First-principles data

Task: estimate the PBEsol result for orthorhombic Sn₃SiSe₈ (C222).
Answer: cell volume per atom 26.4 Å3/atom

Q: What does r2SCAN+rVV10 give for the (001) face of monoclinic TaNi₆Cu₅ (P2/m) (18.4 Å film)?
A: The electronic density of states near the Fermi level (within about 0.2 eV) is 0.551 states/eV per atom.

Task: estimate the r2SCAN+SOC result for a neutral In-on-Ag antisite (5-fold site) in La2Ag3Zn4In (P-4m2) (30-atom cell, from the pure elements).
Answer: E_form -0.50 eV

Q: What does LDA give for CsAlH2 (Cmcm) (remark: doubtful: it includes the strain energy of another functional's geometry)?
A: The heat of formation is -0.27 eV atom⁻¹.